La2ScSi2 (P4/mbm), (221) surface | r2SCAN+rVV10 | work function Φ 3.07 eV
rhombohedral ordered Ga0.5Al0.5O (No. 166) | DFT (r2SCAN) | modulus of rigidity (G) 134 GPa | elastic modulus 320 GPa